DFT results

* Ru3Ir (space group P63/mmc), (10-10) surface, 9.3 Å film: vdW-DF3-opt1 E_vac − EF 5.3 eV
* Cr6InSi (space group Pm-3): DFT-r2SCAN near-Fermi-level density of states (DOS, window half-width ≈ 0.4 eV) 0.680 states/eV per atom
* Cs2Rh2NiS4 (space group Fmmm): DFT-r2SCAN (remark: doubtful) frequency of the lowest Γ-point optical mode (negative values denote imaginary frequencies) 54.60 1/cm
* InBi3Te4 (100) (space group I4/mmm), t_film = 12.8 Å: DFT-PBEsol (remark: doubtful) near-Fermi-level density of states (DOS, window half-width ≈ 0.2 eV) 0.492 states/eV per atom
* TiIrGe (space group P-62c), neutral vacancy on the Ti sublattice (V_Ti), 36 atoms/cell: SCAN near-Fermi-level density of states (DOS, window half-width ≈ 0.4 eV) 0.461 states/eV per atom
* Rh5Ni4 (space group I4/mmm): HISS computed Eg 0.0 eV
* HfZrTi2Si8 (space group Pmm2), neutral vacancy on the Ti sublattice (V_Ti) (site 1 of 2), 48 atoms/cell: DFT-r2SCAN average outward breathing displacement of the defect's nearest neighbours -0.091 angstrom, max. displacement of host atoms 0.128 angstrom
* CaYS2 (11-20) (space group P63/mmc), t_film = 9.7 Å: SG4 (remark: doubtful: it includes the strain energy of another functional's geometry) E_surf 1.0 J m-2
* GdZnAsO (space group P4/nmm): DFT-HSE06 net magnetization 1.8 Bohr magnetons per atom
* NaZr2TiF11 (space group C2/m): PBEsol+DMFT largest lasting magnetic moment of any d shell in the paramagnetic regime 1.963 Bohr magnetons, largest instantaneous d-shell magnetic moment 2.031 Bohr magnetons
* Y2IrSi (010) (space group Amm2), t_film = 8.3 Å: DFT-PBEsol E_surf 1.4 J m-2
* alpha-molybdenum diboride (space group P6/mmm), Zr substituting for Mo (Zr_Mo), substitution level 1/18: DFT-PBEsol substitutional energy -2.1 eV
* NbMo3S4Se4 (space group Pmm2), neutral vacancy on the Mo sublattice (V_Mo) (site 1 of 3), 24 atoms/cell: rVV10 near-Fermi-level density of states (DOS, window half-width ≈ 0.4 eV) 0.676 states/eV per atom
* Ta6W5Al (space group C2/m), Cr substituting for W (Cr_W) (site 3 of 3), substitution level 1/10: HISS near-Fermi-level density of states (DOS, window half-width ≈ 0.4 eV) 0.586 states/eV per atom
* WMo4Si3 (101) (space group I4/mcm), t_film = 8.7 Å: r2SCAN+SOC E_vac − EF 4.4 eV
* IrGaGe2 (110) (space group Cmcm), t_film = 7.1 Å: HSEsol near-Fermi-level density of states (DOS, window half-width ≈ 0.2 eV) 0.276 states/eV per atom
* RbMnVCl6 (space group P312): DFT-r2SCAN computed Eg 0.0 eV
* In2PSb (space group Amm2): MACE-MPA-0 (machine-learned potential) (remark: doubtful; without LO-TO splitting) highest optical phonon frequency at Γ 271 1/cm
* Zr2N (10-10) (space group P-3m1), t_film = 11.3 Å: v2-sregTM E_vac − EF 3.2 eV
* Mg3PtPd, (001)-cut slab, approximately 9 Å in thickness, {110}-oriented in the parent tetragonal frame, zinc in place of the outermost magnesium: DFT-PBEsol near-Fermi-level density of states (DOS, window half-width ≈ 0.2 eV) 0.401 states/eV per atom
* C49-titanium disilicide, Mo substituting for Ti (Mo_Ti), doped with 10% molybdenum: optB86b-vdW near-Fermi-level density of states (DOS, window half-width ≈ 0.4 eV) 0.358 states/eV per atom
* Y6Bi2SbO6 (space group Fmmm): MS0 (remark: doubtful: it includes the strain energy of another functional's geometry) formation energy per atom -2.9 eV/atom
* SrPtAl6 (space group P4/mmm), Cu substituting for Pt, 1 in 4: DFT (LDA) (remark: doubtful: it includes the strain energy of another functional's geometry) substitutional energy 2.3 eV
* MgCdS2 (010) (space group Pna21), t_film = 8.1 Å: DFT-HSE06 VBM depth below vacuum 7.0 eV